{"compound": "TaPd6Cu5", "system": "(010)-oriented film, approximately 12 Å in thickness, {110}-oriented with respect to the parent tetragonal axes", "method": "DFT-LDA", "D(E) averaged from about 0.2 eV below to about 0.2 eV above EF [states/eV per atom]": 0.327}
{"compound": "Ba5CaMg4(101) surface", "space_group": "P4/mmm, tetragonal", "system": "4.2-Å-thick slab", "method": "r²SCAN", "D(E) averaged from about 0.2 eV below to about 0.2 eV above EF [states/eV per atom]": 1.875}
{"compound": "In5AlAs3Sb3(110) surface", "space_group": "Amm2, orthorhombic", "system": "8.2-Å-thick slab", "method": "r²SCAN", "D(E) averaged from about 0.2 eV below to about 0.2 eV above EF [states/eV per atom]": 0.263}
{"compound": "Co2ZnSi", "space_group": "Fm-3m", "system": "(110) surface, 5.9 Å film", "method": "vdW-DF-cx", "D(E) averaged from about 0.2 eV below to about 0.2 eV above EF [states/eV per atom]": 0.926}
{"compound": "TaAs (tantalum arsenide)", "space_group": "P63/mmc, hexagonal", "system": "(10-10)-oriented surface, 11.6-Å-thick slab", "method": "SOGGA", "D(E) averaged from about 0.2 eV below to about 0.2 eV above EF [states/eV per atom]": 0.602}
{"compound": "VF3 (vanadium(III) fluoride)", "space_group": "Pnma, orthorhombic", "system": "(001)-oriented surface, 7.8-Å-thick slab", "method": "r²SCAN+rVV10", "D(E) averaged from about 0.2 eV below to about 0.2 eV above EF [states/eV per atom]": 0.317, "spin polarization near the Fermi level [%]": 100, "largest on-site spin moment [μB]": 1.923}
{"compound": "Co2Pd3Ni2(11-20) surface", "space_group": "R3m, rhombohedral", "system": "5.2-Å-thick slab", "method": "GGA-PBEsol", "D(E) averaged from about 0.2 eV below to about 0.2 eV above EF [states/eV per atom]": 1.254, "spin polarization near the Fermi level [%]": -77.05, "largest on-site spin moment [μB]": 2.123}
{"compound": "SrLaAgIn", "system": "(110)-oriented film, ≈8-Å-thick layer", "method": "r²SCAN", "D(E) averaged from about 0.2 eV below to about 0.2 eV above EF [states/eV per atom]": 0.773}